Simulation summary

amorphous InGaZnO4 generated with a cooling rate of 270 K/ps, O atom (bonded to 2 In and 2 Zn; 3.83 Å from the defect) at an O vacancy (charge 0; the missing O was bonded to 1 In, 1 Ga and 1 Zn; nearest metals Ga at 1.6 Å, In at 2.4 Å, Zn at 2.5 Å, Zn at 2.8 Å and In at 3.0 Å) by LAK on r2SCAN geometries (remark: such values missed their lab check; a learned potential made the glass; it may ionize in a larger cell) → ¹⁷O QCC (C_Q) 2.25 MHz